| Compound | Functional | Remark | Conduction band offset of the film with respect to the substrate [eV] | measured |
|---|---|---|---|---|
| F-43m ZnSe(100) on F-43m GaP(100), fit 2 | r2SCAN+rVV10 with dielectric-dependent hybrid r2SCAN band edges | this method missed its lab check | 0.13 | - |
| cubic InSb(100)/cubic CdTe(100) heterojunction, fit 2 | r2SCAN+rVV10 with dielectric-dependent hybrid r2SCAN band edges | this method missed its lab check | -0.92 | - |
| cubic Ge(110)/cubic GaAs(110) heterojunction | r2SCAN+rVV10 | this method missed its lab check | 0.01 | the interface of Ge with GaAs: conduction band offset = 0.27 eV (GaAs's edge is the higher) |
| tetragonal CuGaS₂(110)/cubic BeSe(110) heterojunction | r2SCAN+rVV10 with dielectric-dependent hybrid r2SCAN band edges | this method missed its lab check | -0.91 | - |
| tetragonal CuGaSe₂(110)/cubic AlP(110) heterojunction | hybrid DFT (HSE06) | this method missed its lab check | -0.27 | - |
| F-43m InAs(110) on I-42d CuInSe2(110) | r2SCAN+rVV10 with dielectric-dependent hybrid r2SCAN band edges | this method missed its lab check | -0.21 | - |
| cubic GaSb(110)/cubic AlSb(110) heterojunction | hybrid DFT (HSE06) | this method missed its lab check | -0.47 | the interface of GaSb with AlSb: conduction band offset = 0.5 eV (AlSb's edge is the higher, superlattice) |
| cubic AlAs(110)/cubic CdS(110) heterojunction | r2SCAN+rVV10 | this method missed its lab check | 0.95 | - |
| F-43m BeS(110) on F-43m BAs(110) | r2SCAN+rVV10 | this method missed its lab check | -0.15 | - |
| cubic ZnSe(100)/cubic GaAs(100) heterojunction, fit 2 | hybrid DFT (HSE06) | this method missed its lab check | 0.43 | the interface of GaAs with ZnSe: conduction band offset = 150 meV (ZnSe's edge is the higher, film, MBE ZnSe on n-type GaAs; varies with growth conditions, tunable pump photoreflectance) |
| I-42d CuGaTe2(110) on F-43m GaSb(110) | r2SCAN+rVV10 with dielectric-dependent hybrid r2SCAN band edges | this method missed its lab check | 0.30 | - |
| cubic CdSe(110)/cubic InP(110) heterojunction | r2SCAN+rVV10 with HSE06 band edges | this method missed its lab check | -0.43 | - |
| cubic CdS(110)/cubic Ge(110) heterojunction | r2SCAN+rVV10 | this method missed its lab check | -0.54 | the interface of Ge with CdS: conduction band offset = 0 eV (in size, amorphous Ge on cleaved CdS, photoemission) |
| cubic ZnS(110)/tetragonal CuGaS₂(110) heterojunction | r2SCAN+rVV10 | this method missed its lab check | 0.29 | - |
| F-43m GaAs(100) on F-43m BeTe(100), fit 2 | r2SCAN+rVV10 | this method missed its lab check | -1.23 | - |
| cubic AlAs(110)/tetragonal CuGaSe₂(110) heterojunction | r2SCAN+rVV10 | this method missed its lab check | 0.66 | - |
| F-43m InP(100) on F-43m GaAs(100), fit 2 | r2SCAN+rVV10 with dielectric-dependent hybrid r2SCAN band edges | this method missed its lab check | -0.23 | the interface of InP with GaAs: conduction band offset = 0.43 eV (in size) |
| cubic ZnSe(100)/cubic AlAs(100) heterojunction, fit 2 | hybrid DFT (HSE06) | this method missed its lab check | 0.20 | - |
| cubic InP(110)/cubic AlAs(110) heterojunction | r2SCAN+rVV10 | this method missed its lab check | -0.42 | - |
| chalcopyrite CuInTe₂(110)/cubic ZnTe(110) heterojunction | r2SCAN+rVV10 with HSE06 band edges | this method missed its lab check | -0.81 | - |
| tetragonal CuGaS₂(110)/cubic AlP(110) heterojunction | r2SCAN+rVV10 with dielectric-dependent hybrid r2SCAN band edges | this method missed its lab check | 0.16 | - |
| cubic CdS(100)/cubic InAs(100) heterojunction, fit 4 | hybrid DFT (HSE06) | this method missed its lab check | 0.77 | - |
| cubic ZnTe(110)/cubic InAs(110) heterojunction | r2SCAN+rVV10 | this method missed its lab check | 1.55 | - |
| cubic GaSb(110)/cubic ZnTe(110) heterojunction | r2SCAN+rVV10 with dielectric-dependent hybrid r2SCAN band edges | this method missed its lab check | -0.83 | the interface of GaSb with ZnTe: conduction band offset = 1.25 eV (ZnTe's edge is the higher, (110) face, crystalline ZnTe on GaSb(110), photoemission) |
| cubic AlP(110)/tetragonal CuInS₂(110) heterojunction | hybrid DFT (HSE06) | this method missed its lab check | 0.68 | - |
| cubic GaAs(110)/cubic AlP(110) heterojunction | r2SCAN+rVV10 with HSE06 band edges | this method missed its lab check | 0.24 | - |
| tetragonal CuGaTe₂(110)/tetragonal CuInSe₂(110) heterojunction | r2SCAN+rVV10 with HSE06 band edges | this method missed its lab check | 0.96 | - |
| tetragonal CuGaTe₂(110)/cubic CdSe(110) heterojunction | r2SCAN+rVV10 with dielectric-dependent hybrid r2SCAN band edges | this method missed its lab check | 0.76 | - |
| I-42d CuInS2(110) on F-43m GaAs(110) | r2SCAN+rVV10 | this method missed its lab check | -0.64 | - |
| F-43m GaSb(100) on F-43m CdSe(100), fit 3 | r2SCAN+rVV10 with dielectric-dependent hybrid r2SCAN band edges | this method missed its lab check | 0.17 | - |
| cubic InAs(100)/cubic GaSb(100) heterojunction, fit 2 | r2SCAN+rVV10 | this method missed its lab check | -0.86 | the interface of GaSb with InAs: conduction band offset = 0.88 eV (in size) |
| cubic BP(110)/cubic GaN(110) heterojunction | hybrid DFT (HSE06) | this method missed its lab check | 1.03 | - |